Calculated properties

* AsBi3P2 in Cm, no. 8: LDA (remark: doubtful: the cell and its end members may not have kept one structure) alloy formation enthalpy from the Cm parent compounds AsP5 and AsBi5 95.13 meV atom⁻¹